[r2SCAN and HSE06] MnGa2TeS3 in P1 (remark: signs depend on the cell's orientation): piezo coefficient d11 = -1.6 pC/N, piezo coefficient d12 = 0.8 pC/N, piezo coefficient d13 = 0.0 pC/N, piezo coefficient d14 = 1.8 pC/N, piezo coefficient d15 = 0.4 pC/N, piezo coefficient d16 = -0.2 pC/N
[r2SCAN+U and HSE06] MnTi3V2(PO4)6 in R3 (remark: signs depend on the cell's orientation): piezo coefficient d11 = 0.7 pC/N, piezo coefficient d14 = -0.2 pC/N, piezo coefficient d15 = -2.0 pC/N, piezo coefficient d22 = -0.2 pC/N, piezo coefficient d31 = 0.5 pC/N, piezo coefficient d33 = -4.4 pC/N
[r²SCAN] Ag2PbGeS4 in Ama2 (remark: signs depend on the cell's orientation): piezo coefficient d15 = 113 pC/N, piezo coefficient d24 = 23.2 pC/N, piezo coefficient d31 = -6.0 pC/N, piezo coefficient d32 = 11.3 pC/N, piezo coefficient d33 = 36.3 pC/N
[r2SCAN+rVV10 and r2SCAN] YInS2 in R3m (remark: signs depend on the cell's orientation): piezo coefficient d15 = 33.6 pC/N, piezo coefficient d22 = -8.6 pC/N, piezo coefficient d31 = 7.9 pC/N, piezo coefficient d33 = 13.1 pC/N
[r2SCAN+rVV10 and r2SCAN] MgInGaTe4 in I-4 (remark: signs depend on the cell's orientation): piezo coefficient d14 = 4.3 pC/N, piezo coefficient d15 = 1.8 pC/N, piezo coefficient d31 = -0.4 pC/N, piezo coefficient d36 = 5.3 pC/N
[r²SCAN] sulvanite-type copper tantalum selenide (remark: signs depend on the cell's orientation): piezo coefficient d14 = -5.5 pC/N
[r²SCAN] Cu2ZnSiTe2Se2 in Fmm2 (remark: signs depend on the cell's orientation): piezo coefficient d15 = 2.2 pC/N, piezo coefficient d24 = -1.1 pC/N, piezo coefficient d31 = 1.2 pC/N, piezo coefficient d32 = -1.2 pC/N, piezo coefficient d33 = 0.5 pC/N
[PBEsol+U] NaEuAsS4 in Ama2 (remark: signs depend on the cell's orientation): piezo coefficient d15 = 28.9 pC/N, piezo coefficient d24 = -10.6 pC/N, piezo coefficient d31 = 15.7 pC/N, piezo coefficient d32 = -3.8 pC/N, piezo coefficient d33 = -11.1 pC/N
[r²SCAN] ordered Ba0.5Sr0.5Y2O4 in Pmc2_1 (remark: signs depend on the cell's orientation): piezo coefficient d15 = 0.3 pC/N, piezo coefficient d24 = -1.7 pC/N, piezo coefficient d31 = 0.2 pC/N, piezo coefficient d32 = -1.6 pC/N, piezo coefficient d33 = 1.9 pC/N
[r²SCAN] wurtzite gallium phosphide in P6_3mc (remark: signs depend on the cell's orientation): piezo coefficient d15 = 0.3 pC/N, piezo coefficient d31 = 0.3 pC/N, piezo coefficient d33 = -1.1 pC/N
[r²SCAN] LaBi3Ti3O12 in Pc (remark: signs depend on the cell's orientation): piezo coefficient d11 = 1.1 pC/N, piezo coefficient d12 = 6.0 pC/N, piezo coefficient d13 = -1.9 pC/N, piezo coefficient d15 = -8.9 pC/N, piezo coefficient d24 = 79.8 pC/N, piezo coefficient d26 = -8.2 pC/N
[r²SCAN] Ag2AlAsS4 in P1 (remark: signs depend on the cell's orientation): piezo coefficient d31 = -10.8 pC/N, piezo coefficient d32 = 5.0 pC/N, piezo coefficient d33 = -4.8 pC/N, piezo coefficient d34 = 8.9 pC/N, piezo coefficient d35 = 14.8 pC/N, piezo coefficient d36 = -0.8 pC/N
[r2SCAN+rVV10 and r2SCAN] SbP5 in Cm (remark: signs depend on the cell's orientation): piezo coefficient d11 = -14.3 pC/N, piezo coefficient d12 = 1.8 pC/N, piezo coefficient d13 = 4.2 pC/N, piezo coefficient d15 = 2.6 pC/N, piezo coefficient d24 = -0.6 pC/N, piezo coefficient d26 = -1.2 pC/N
[r²SCAN] MgZn2O3 in Imm2 (remark: signs depend on the cell's orientation): piezo coefficient d15 = 11.0 pC/N, piezo coefficient d24 = -11.2 pC/N, piezo coefficient d31 = 5.4 pC/N, piezo coefficient d32 = -5.6 pC/N, piezo coefficient d33 = 0.0 pC/N
[r2SCAN+rVV10 and r2SCAN] orthorhombic Ga2Se3 in Imm2 (remark: signs depend on the cell's orientation): piezo coefficient d15 = 7.0 pC/N, piezo coefficient d24 = 7.4 pC/N, piezo coefficient d31 = 1.2 pC/N, piezo coefficient d32 = 1.3 pC/N, piezo coefficient d33 = -0.5 pC/N
[r²SCAN] TiMnPtAl in F-43m (remark: signs depend on the cell's orientation): piezo coefficient d14 = -11.3 pC/N
[r²SCAN] Mg2GaPN4 in Pmn2_1 (remark: signs depend on the cell's orientation): piezo coefficient d15 = 5.6 pC/N, piezo coefficient d24 = 3.3 pC/N, piezo coefficient d31 = 1.6 pC/N, piezo coefficient d32 = 3.7 pC/N, piezo coefficient d33 = -5.4 pC/N
[r2SCAN+U and HSE06] Sr3Co2O5Cl2 in Imm2 (remark: signs depend on the cell's orientation): piezo coefficient d15 = 3.8 pC/N, piezo coefficient d24 = -7.3 pC/N, piezo coefficient d31 = 1.6 pC/N, piezo coefficient d32 = -7.7 pC/N, piezo coefficient d33 = 8.5 pC/N
[r²SCAN] MgIn2GeO6 in R3 (remark: signs depend on the cell's orientation): piezo coefficient d11 = -1.2 pC/N, piezo coefficient d14 = 1.4 pC/N, piezo coefficient d15 = -3.3 pC/N, piezo coefficient d22 = -0.2 pC/N, piezo coefficient d31 = 0.0 pC/N, piezo coefficient d33 = -7.3 pC/N
[r2SCAN+rVV10 and r2SCAN] CaAs2S4 in P1 (remark: signs depend on the cell's orientation): piezo coefficient d31 = 10.5 pC/N, piezo coefficient d32 = -3.3 pC/N, piezo coefficient d33 = 10.0 pC/N, piezo coefficient d34 = 24.7 pC/N, piezo coefficient d35 = -20.4 pC/N, piezo coefficient d36 = -38.2 pC/N
[r²SCAN] ordered Ge0.4375Si0.5625 in Pm (remark: signs depend on the cell's orientation): piezo coefficient d31 = 0.0 pC/N, piezo coefficient d32 = 0.0 pC/N, piezo coefficient d33 = 0.0 pC/N, piezo coefficient d35 = 0.0 pC/N
[r2SCAN+U and HSE06] NiAlCrO4 in P4122 (remark: signs depend on the cell's orientation): piezo coefficient d14 = 0.2 pC/N
[r²SCAN] TaTeO5 in P1 (remark: signs depend on the cell's orientation): piezo coefficient d11 = -0.9 pC/N, piezo coefficient d12 = -0.7 pC/N, piezo coefficient d13 = -3.2 pC/N, piezo coefficient d14 = 2.9 pC/N, piezo coefficient d15 = 3.7 pC/N, piezo coefficient d16 = -5.3 pC/N
[r2SCAN+rVV10 and r2SCAN] KLaGeSe4 in P2_1 (remark: signs depend on the cell's orientation): piezo coefficient d34 = -3.2 pC/N, piezo coefficient d36 = 3.0 pC/N